Calculated properties

Within HSE06 ΔSCF on r2SCAN geometries, a metal with a share of the trapped electrons at an O vacancy holding one H (charge -1; with two electrons trapped on metals) in low-density a-InGaZnO4 model with ρ = 4.75 g·cm⁻³ (remark: not checked against measurements; a learned potential made the glass; without the cell's charged background, about 0.2 eV higher per unit of positive charge; some sites may ionize in a larger cell; some sites aren't minima in HSE06; most sites are probably less stable than at charge +1) is found to have a mean Ga 2p core-level binding-energy shift over 5 Ga sites (relative to the Ga mean in the defect-free film) of -0.72 eV, a Ga 2p binding energy minus its mean value in the defect-free film (minimum over 5 Ga sites) of -1.12 eV and a XPS binding-energy shift of Ga 2p from the gallium average in the defect-free film (highest value among 5 sites where the probed atom is Ga) of 0.00 eV.